| Compound | System | Theory | Remark | Result |
|---|---|---|---|---|
| clean monoclinic HfO2(-111) surface | F atom (bonded to Mo; F-Mo 1.82 Å; one of 2 alike) of intact adsorbed MoF6, surface coverage 0.76 nm⁻² | r2SCAN ΔSCF on r2SCAN+rVV10 geometries | its lab check passed, but had no case like this; at best metastable, as a reacted form is lower; less sure, as electrons probably drifted into a level that the hole pulls down | F 1s XPS binding energy referred to the vacuum level of the surface before adsorption and calibrated to a single measured peak 690.90 eV |
| bare α-Al2O3(0001) | F atom (in F5Mo; bonded to Mo, and to Al of the surface; one of 3 alike) of the adsorbed product of the step MoF6 → MoF5* + F*, coverage 0.73 per nm² | HSE06 ΔSCF on r2SCAN+rVV10 geometries | its lab check passed, but had no case like this; the product may have lower forms; less sure, as electrons probably drifted into a level that the hole pulls down | F 1s XPS binding energy referred to the vacuum level of the surface before adsorption and calibrated to a single measured peak 690.94 eV |
| bare RuAl(110) surface | F atom (bonded to C) of intact adsorbed CF, surface coverage 1.00 nm⁻² | r2SCAN ΔSCF on r2SCAN+rVV10 geometries | its lab check passed, but had no case like this; at best metastable, as a reacted form is lower | BE(F 1s) relative to the Fermi edge with single-line experimental calibration 685.98 eV |
| adsorbate-free W(110) | F atom (bonded to Mo; one of 3 alike) of intact adsorbed MoF6, surface coverage 0.88 nm⁻² | r2SCAN ΔSCF on r2SCAN+rVV10 geometries | its lab check passed, but had no case like this; partly dissociated, with a bond stretched by over 18%; at best metastable, as a reacted form is lower | BE(F 1s) relative to the Fermi edge with single-line experimental calibration 683.18 eV |
| OH-terminated amorphous SiO2 (4.1 OH nm⁻²) | F atom (bonded to B; one of 2 alike) of intact adsorbed BF3, surface coverage 0.69 nm⁻² | r2SCAN ΔSCF on r2SCAN+rVV10 geometries | its lab check passed, but had no case like this; one small patch, and a learned potential made the glass; the surface is metastable, as it has a lower form; at best metastable, as a reacted form is lower | F 1s XPS binding energy referred to the vacuum level of the surface before adsorption and calibrated to a single measured peak 692.26 eV |
| clean NiSi(010) (Pnma setting, b the shortest axis) | F atom (bonded to Si of the surface) of adsorbed atomic F, surface coverage 0.89 nm⁻² | RPBE ΔSCF on r2SCAN+rVV10 geometries | its lab check passed, but had no case like this; the thin slab distorts; the surface is metastable, as it has a lower form | BE(F 1s) relative to the Fermi edge with single-line experimental calibration 685.03 eV |
| Ir(111) with one fcc-bound O atom per four top-layer Ir atoms (2×2 periodicity) | F atom (in F2S; bonded to S; one of 2 alike) of reacted SF4 (split into F2OS (with O from the slab, on Ir) and 2 × F (on Ir)), surface coverage 0.98 nm⁻² | RPBE ΔSCF on r2SCAN+rVV10 geometries | its lab check passed, but had no case like this; other products may be lower | BE(F 1s) relative to the Fermi edge with single-line experimental calibration 685.80 eV |
| Si(100)-(2×1), with one F on each dimer atom | surface F atom (bonded to Hf of the adsorbate; 0.2 Å below the adsorbate-free surface's top heavy atom) beside reacted HfCl4 (split into Cl3FHf (with F from the slab, on F) and Cl (on Si)), coverage 0.85 per nm² | r2SCAN ΔSCF on r2SCAN+rVV10 geometries | its lab check passed, but had no case like this; other products may be lower | F 1s XPS binding energy referred to the vacuum level of the surface before adsorption and calibrated to a single measured peak 690.76 eV |
| a-Si3N4 with 4.3 NH2/nm² and 4.3 NH/nm² | F atom (bonded to Si of the surface; the higher in binding energy of 2 such) of reacted F2 (split into 2 × F (on Si)), surface coverage 0.86 nm⁻² | r2SCAN ΔSCF on r2SCAN+rVV10 geometries | its lab check passed, but had no case like this; one small patch, and a learned potential made the glass; the surface is metastable, as it has a lower form; other products may be lower | F 1s XPS binding energy referred to the vacuum level of the surface before adsorption and calibrated to a single measured peak 690.04 eV |
| H-covered Ru(0001) (θ = 1 ML, fcc sites) | F atom (in HF, which has no bond to the surface; bonded to H) of reacted atomic F (turned into HF (with H from the slab, with no bond to the surface)), surface coverage 0.99 nm⁻² | RPBE ΔSCF on r2SCAN+rVV10 geometries | its lab check passed, but had no case like this; other products may be lower; a charge-transfer final state, so the main line may lie higher | BE(F 1s) relative to the Fermi edge with single-line experimental calibration 684.92 eV |
| bare AlN(10-10) surface | F atom (bonded to Al of the surface; F-surface Al 1.67 Å; one of 2 alike) of reacted NF3 (split into N (on N) and 3 × F (on Al)), surface coverage 1.08 nm⁻² | HSE06 ΔSCF on r2SCAN+rVV10 geometries | its lab check passed, but had no case like this; other products may be lower | F 1s XPS binding energy referred to the vacuum level of the surface before adsorption and calibrated to a single measured peak 688.85 eV |